## BaZnHgGa2 in Imm2
HSE12s results
density of states within about 0.2 eV of the Fermi level: 0.371 states/eV per atom

## Al4 Au1 Ge2 Sc2 in I4/mmm, #139, on the lattice of Sc2NiAl4Ge2
MS-B86bl results
density of states within about 0.2 eV of the Fermi level: 0.380 states/eV per atom

## K2BaIrO5 in Immm, +1% biaxial strain in the (001) plane
vdW-DF-cx results
density of states within about 0.2 eV of the Fermi level: 0.806 states/eV per atom

## Ag1 Mn1 S2 in P63/mmc, #194
v2-sregTM results
density of states within about 0.2 eV of the Fermi level: 0.391 states/eV per atom
spin polarisation near the Fermi level: -61.85 %
largest spin moment on one atom: 2.019 μB

## Co3 Nb2 Ru1 in R-3m, #166
r2SCAN+rVV10 results
density of states within about 0.2 eV of the Fermi level: 1.431 states/eV per atom

## Ga3 N2 P2 Sb1 in P3m1, #156
PBEsol+D3(BJ) results
density of states within about 0.2 eV of the Fermi level: 0.210 states/eV per atom

## In6 S1 Te2 in C2/m, #12
MS0 results
density of states within about 0.2 eV of the Fermi level: 0.287 states/eV per atom

## Al1 Nb4 Ru5 in P4/mmm, #123, on the lattice of Mo4Ru5Al
SCAN results
density of states within about 0.2 eV of the Fermi level: 1.012 states/eV per atom

## InAs (indium arsenide) in P63/mmc, #194
HSE12s results
density of states within about 0.2 eV of the Fermi level: 0.298 states/eV per atom
mean Fermi velocity: 8.382 10⁵ m/s

## B2 Cr2 Pd1 in Immm, #71
DFT-HSE06 results
remark: not the ground state; doubtful
density of states within about 0.2 eV of the Fermi level: 0.343 states/eV per atom

## Sc2Rh4ZnAl in R-3m
rev-vdW-DF2 results
density of states within about 0.2 eV of the Fermi level: 0.336 states/eV per atom

## Ta3W3Mo2 in Immm, +2.4% uniaxial strain along [001], other dimensions held
DFT-HSE06 results
density of states within about 0.2 eV of the Fermi level: 0.456 states/eV per atom
energy relative to the unstrained cell: 11.89 meV/atom
uniaxial stress, positive in tension: 9.487 GPa

## NiIn5 in P4/mmm
DFT-r2SCAN results
density of states within about 0.2 eV of the Fermi level: 0.525 states/eV per atom
energy relative to the Pmma structure: 71.57 meV/atom

## CaCuO2 in Cmmm, -1.5% biaxial strain in the (010) plane
r2SCAN+D3(BJ) results
density of states within about 0.2 eV of the Fermi level: 0.270 states/eV per atom
energy relative to the unstrained cell: 4.985 meV/atom
mean in-plane stress, positive in tension: -4.740 GPa

## Ba3Ga2Ge2 in Immm, on the lattice of Ba3Al2Ge2
DFT-r2SCAN results
density of states within about 0.2 eV of the Fermi level: 0.333 states/eV per atom
shear modulus (Hill average): 23.06 GPa
Young's modulus (Hill average): 55.81 GPa
Poisson's ratio (Hill average): 0.210
longitudinal speed of sound in a polycrystal: 3.494 km/s
transverse speed of sound in a polycrystal: 2.116 km/s

## Ag1 Au1 Y1 in I4mm, #107
DFT-r2SCAN results
density of states within about 0.2 eV of the Fermi level: 0.354 states/eV per atom
mean Fermi velocity: 6.473 10⁵ m/s

## Ni4 Pt1 in I4/m, #87, +2.4% biaxial strain in the (001) plane
BLYP results
density of states within about 0.2 eV of the Fermi level: 1.508 states/eV per atom
spin polarisation near the Fermi level: -74.76 %
largest spin moment on one atom: 0.646 μB

## Ga1 Mg3 Y4 in P4/mmm, #123, +4.5% biaxial strain in the (001) plane, other dimensions held
v2-sregTM results
density of states within about 0.2 eV of the Fermi level: 0.999 states/eV per atom

## Y2Sn3 in Cmcm
DFT-r2SCAN results
density of states within about 0.2 eV of the Fermi level: 0.493 states/eV per atom

## CoPt3Pd4 in C2/m, on the lattice of CoPt3Ni4
HSEsol results
density of states within about 0.2 eV of the Fermi level: 0.510 states/eV per atom
spin polarisation near the Fermi level: -24.91 %
largest spin moment on one atom: 2.359 μB

## Pt1 U1 in Cmcm, #63, +3.6% biaxial strain in the (001) plane, other dimensions held
TM results
density of states within about 0.2 eV of the Fermi level: 2.164 states/eV per atom
mean Fermi velocity: 1.529 10⁵ m/s
spin polarisation near the Fermi level: 45.90 %

## Pd2B in Pnnm
SCAN results
density of states within about 0.2 eV of the Fermi level: 0.260 states/eV per atom

## Re3Ir in Pm-3m, -2% biaxial strain in the (001) plane
DFT-HSE06 results
density of states within about 0.2 eV of the Fermi level: 0.485 states/eV per atom
mean Fermi velocity: 7.970 10⁵ m/s
energy relative to the unstrained cell: 19.48 meV/atom
mean in-plane stress, positive in tension: -11.94 GPa

## Ba1 P1 Pt2 in I41/amd, #141
DFT-HSE06 results
density of states within about 0.2 eV of the Fermi level: 0.231 states/eV per atom
shear modulus (Hill average): 22.34 GPa
Young's modulus (Hill average): 61.95 GPa
elastic constant C11: 148.2 GPa
elastic constant C12: 32.38 GPa
elastic constant C13: 68.51 GPa

## Br2 Cl1 Ti1 in Ama2, #40
DFT-HSE06 results
density of states within about 0.2 eV of the Fermi level: 0.093 states/eV per atom
spin polarisation near the Fermi level: 2.05 %
largest spin moment on one atom: 0.139 μB

## Ta7Ni in Im-3m, +2.25% biaxial strain in the (110) plane, other dimensions held
DFT-HSE06 results
density of states within about 0.2 eV of the Fermi level: 0.957 states/eV per atom
energy relative to the unstrained cell: 22.04 meV/atom
mean in-plane stress, positive in tension: 8.447 GPa

## Np1 Pt1 in Cmcm, #63, +1% biaxial strain in the (001) plane
DFT (LDA) results
density of states within about 0.2 eV of the Fermi level: 3.982 states/eV per atom
mean Fermi velocity: 0.984 10⁵ m/s
spin polarisation near the Fermi level: 83.61 %
largest spin moment on one atom: 3.384 μB

## Ge1 Re1 Ta1 in P-62m, #189, on the lattice of TaCrGe
DFT-r2SCAN results
density of states within about 0.2 eV of the Fermi level: 0.645 states/eV per atom

## CsCl-type ScAs in Pm-3m
rSCAN results
density of states within about 0.2 eV of the Fermi level: 0.619 states/eV per atom

## CoNi2InSb in P-6m2, +0.75% uniaxial strain along [1-100]
OFR2 results
density of states within about 0.2 eV of the Fermi level: 0.890 states/eV per atom

## Ba1 Cu2 O3 in Cmmm, #65, -0.5% biaxial strain in the (001) plane
DFT-r2SCAN results
density of states within about 0.2 eV of the Fermi level: 0.291 states/eV per atom
energy relative to the unstrained cell: 0.826 meV/atom
mean in-plane stress, positive in tension: -1.625 GPa

## Cu3 K1 S2 in R-3m, #166
DFT-PBEsol results
density of states within about 0.2 eV of the Fermi level: 0.132 states/eV per atom